Computed values

| compound | space group | functional | result |
|---|---|---|---|
| Sr2AmRuO6 | P21/c | r2SCAN meta-GGA | volume per atom 13.9 Å³/atom |
| Ti6Sn2Sb | P-62m | r2SCAN meta-GGA | 450 nm reflectance 50 %; 550 nm reflectance 45 %; 633 nm reflectance 48 %; 650 nm reflectance 51 % |
| Sc6ZnAs2 | P-62m | r2SCAN meta-GGA | lightness (L*) 72; color coordinate a* 3; CIE 1976 b* coordinate 12; C*_ab 12 |
| rhombohedral RbLi2ScCl6 | R-3 | r²SCAN+rVV10 | electron effective mass m* 9.20 m0 |
| Mg3Ru2ZnSn3 | P-62m | r2SCAN meta-GGA | ε″ (interband, 0.5 eV) 40; ε″ (interband, 0.75 eV) 29; ε″ (interband, 1 eV) 20; ε″ (interband, 1.25 eV) 20; ε″ (interband, 1.5 eV) 19; ε″ (interband, 2 eV) 18 |
| tetragonal HfTi2Ga | P4/mmm | r2SCAN meta-GGA | 4p orbital population per Ga atom (occupied states) 2.6; DOS-weighted average of E − E_F over occupied Ga 4p states -2.70 eV |
| cubic Sr6In2ON | Fm-3m | r²SCAN+rVV10 | 2p orbital population per N atom (occupied states) 4.9; centre of gravity of the occupied N 2p states with respect to the top of the valence band -1.40 eV |
| Ti2Mn2Sn | Cmmm | r2SCAN meta-GGA | V_zz(Ti) -3.36 ×10²¹ V/m²; electric field gradient asymmetry η at the titanium nucleus 0.41; size of the Ti NMR quadrupolar coupling C_Q 20.1 MHz; highest Ti NQR frequency 4.23 MHz; V_zz(Mn) 3.46 ×10²¹ V/m²; electric field gradient asymmetry η at the manganese nucleus 0.23 |
| cubic dicalcium nitride | Fd-3m | r2SCAN meta-GGA | ε″ (interband, 0.5 eV) 11; ε″ (interband, 0.75 eV) 18; ε″ (interband, 1 eV) 28; ε″ (interband, 1.25 eV) 4.7; ε″ (interband, 1.5 eV) 0.55; ε″ (interband, 2 eV) 0.93 |
| orthorhombic BiZn2IrO8 | Cmmm | r2SCAN meta-GGA | optical absorption per unit volume of a small spherical particle in water between 400 and 700 nm 17 μm²/μm³; optical absorption per unit volume of a small spherical particle in water between 700 and 1350 nm 6.5 μm²/μm³ |
| monoclinic Tl2Fe(SeO3)2 | C2/m | r²SCAN+U+rVV10 | net spin moment 0.00 Bohr magnetons per atom |
| orthorhombic Sr3Mg4Si4 | Immm | r2SCAN meta-GGA | optical absorption per unit volume of a small spherical particle in water between 400 and 700 nm 7.5 μm²/μm³; optical absorption per unit volume of a small spherical particle in water between 700 and 1350 nm 1.0 μm²/μm³ |